LaScTiIr2 (I-4m2) by r2SCAN -> average net Bader charge per La atom 1.51 e, average net Bader charge per Sc atom 1.46 e, average net Bader charge per Ti atom 1.29 e, average net Bader charge per Ir atom -2.13 e
C15H15BrN2O3 (P-1) by r2SCAN+rVV10 -> average net Bader charge per C atom 0.35 e, average net Bader charge per H atom 0.07 e, average net Bader charge per O atom -1.23 e, average net Bader charge per N atom -1.29 e, average net Bader charge per Br atom -0.07 e
PdNb3S6 (P6322) by r2SCAN -> average net Bader charge per Pd atom 0.44 e, average net Bader charge per Nb atom 1.62 e, average net Bader charge per S atom -0.89 e
Cs2Li2NpTe4 (C2/m) by r2SCAN+rVV10 -> average net Bader charge per Cs atom 0.76 e, average net Bader charge per Li atom 0.87 e, average net Bader charge per Np atom 1.73 e, average net Bader charge per Te atom -1.25 e
Li4RhSiO6 (C2) by r2SCAN -> average net Bader charge per Li atom 0.90 e, average net Bader charge per Rh atom 1.54 e, average net Bader charge per Si atom 3.30 e, average net Bader charge per O atom -1.41 e
In2SbTe (P4/mmm) by r2SCAN+rVV10 -> average net Bader charge per In atom 0.61 e, average net Bader charge per Sb atom -0.53 e, average net Bader charge per Te atom -0.69 e
ZrTa3Ni2 (Fmm2) by r2SCAN -> average net Bader charge per Zr atom 1.26 e, average net Bader charge per Ta atom 0.42 e, average net Bader charge per Ni atom -1.27 e
CsCaMn2Br8 (P-3) by r2SCAN+U+rVV10 -> average net Bader charge per Cs atom 0.87 e, average net Bader charge per Ca atom 1.56 e, average net Bader charge per Mn atom 1.33 e, average net Bader charge per Br atom -0.64 e